Calculated properties

We ran DFT (r2SCAN) on Al4 Nb1 Ti5 (P4/mmm) and found that its ω_p is 2.99 eV, its RMS Fermi velocity is 3.09 ×10⁵ m/s, its product of resistivity and mean free path is 18.7 ×10⁻¹⁶ Ω m², its lowest plasma frequency ω_p is 0.99 eV, its plasma frequency along the direction where it is highest is 3.60 eV and its best-axis ρλ is 13.1 ×10⁻¹⁶ Ω m². When Cu3 Pd4 Zr2 (C2/m) is calculated with DFT (r2SCAN), the ω_p is 3.53 eV, the RMS Fermi velocity is 4.05 ×10⁵ m/s, the product of resistivity and mean free path is 17.0 ×10⁻¹⁶ Ω m², the lowest plasma frequency ω_p is 2.98 eV, the plasma frequency along the direction where it is highest is 4.03 eV and the best-axis ρλ is 13.5 ×10⁻¹⁶ Ω m². We ran r2SCAN+rVV10 on Te1 Y3 Zn1 (C2/m) and found that its ω_p is 2.02 eV, its RMS Fermi velocity is 2.80 ×10⁵ m/s, its product of resistivity and mean free path is 36.3 ×10⁻¹⁶ Ω m², its lowest plasma frequency ω_p is 0.99 eV, its plasma frequency along the direction where it is highest is 3.17 eV and its best-axis ρλ is 15.7 ×10⁻¹⁶ Ω m². When Ca2 Sn1 Zn1 (P21/m) is calculated with DFT (r2SCAN), the ω_p is 0.54 eV, the RMS Fermi velocity is 2.51 ×10⁵ m/s, the product of resistivity and mean free path is 476 ×10⁻¹⁶ Ω m², the lowest plasma frequency ω_p is 0.30 eV, the plasma frequency along the direction where it is highest is 0.71 eV and the best-axis ρλ is 329 ×10⁻¹⁶ Ω m².